First-principles data

## 3C-SiC (space group F-43m), Pt on Si's site, 3C polytype, charge -1, spin 3/2, about Td symmetry, nucleus: C with 4 Si at 1.88 to 1.89 Å, 3.62 Å from the atom with the most spin, mean of 12 alike
r2SCAN on HSE06 geometries results
remark: in a test radical the isotropic part was over 25% off the all-electron value
isotropic ¹³C hyperfine coupling a: 1.40 MHz
axial ¹³C hyperfine coupling b (A∥ = a + 2b): 0.18 MHz

## cubic C (space group Fd-3m), complex of a native C interstitial and a substitutional Ge impurity, charge -1, spin 1/2, about Cs symmetry, nucleus: C with 4 C at 1.44 to 1.58 Å, 2.22 Å from the atom with the most spin, mean of 2 alike
r2SCAN on HSE06 geometries results
remark: in a test radical the isotropic part was over 25% off the all-electron value
isotropic ¹³C hyperfine coupling a: 72.0 MHz
axial ¹³C hyperfine coupling b (A∥ = a + 2b): 5.47 MHz